Calculations on Ni₂Te₄Br (space group R-3m) (orbitals: Br Ni Te) with r2SCAN+rVV10 yield a Br-s character of the states at the Fermi energy in an isolated layer of 0.00 %, a Br-p fraction of N(EF) for the isolated layer of 6 %, a Ni-s character of the states at the Fermi energy in an isolated layer of 0.00 %, a Ni d contribution to the monolayer DOS at the Fermi level of 14 %, a Te-s character of the states at the Fermi energy in an isolated layer of 2 % and a Te-p fraction of N(EF) for the isolated layer of 74 %.